Computed values

compound, symmetry, case, method, E_surf [J/m²]
In3GeO6, Cmc21, (010) surface, r2SCAN, 0.48